With r2SCAN+rVV10, we obtain for antipolar orthorhombic (Pbca) HfO2 with Dy on 6.25% of the cation sites and compensating vacancies on 1.56% of the O sites (stress-free, one quasi-random Hf30Dy2O63 cell) an effective coordination number of Dy of 6.9, a mean bond length of Dy of 2.293 Å, an effective coordination number of Hf of 6.7, a mean bond length of Hf of 2.127 Å, an effective coordination number of O of 3.4 and a mean bond length of O of 2.132 Å.